Within G0W0@r2SCAN, rhombohedral LaAlO3 in R-3c is found to have an offset of the lowest direct bandgap above the fundamental bandgap in one-shot GW before excitonic corrections of 0.11 eV.
InPS4 in I-4 was studied in G0W0@r2SCAN, where its offset of the lowest direct bandgap above the fundamental bandgap in one-shot GW before excitonic corrections equals 0.18 eV.
Sb₂O(SO₄)(TeO₃) in No. 2 was studied in G0W0@r2SCAN, where its offset of the lowest direct bandgap above the fundamental bandgap in one-shot GW before excitonic corrections equals 0.22 eV.
Within G0W0@r2SCAN, BiScO₄ in No. 2 is found to have an offset of the lowest direct bandgap above the fundamental bandgap in one-shot GW before excitonic corrections of 0.00 eV.
Ac₄O₃I₄ in No. 25 was studied in G0W0@r2SCAN, where its offset of the lowest direct bandgap above the fundamental bandgap in one-shot GW before excitonic corrections equals 0.54 eV.
Within G0W0@r2SCAN, Sc₃RhS₆ in No. 146 is found to have an offset of the lowest direct bandgap above the fundamental bandgap in one-shot GW before excitonic corrections of 0.06 eV.
Se₃O₄ in No. 152 was studied in G0W0@r2SCAN, where its offset of the lowest direct bandgap above the fundamental bandgap in one-shot GW before excitonic corrections equals 0.10 eV.
Ca3PbS4 in Cmmm was studied in G0W0@r2SCAN, where its offset of the lowest direct bandgap above the fundamental bandgap in one-shot GW before excitonic corrections equals 0.09 eV.